Simulation summary

MgAu2Zn2 in I4/mmm; r2SCAN; imaginary part of the interband dielectric function at 3 eV: 6.8; imaginary part of the interband dielectric function at 5 eV: 4.8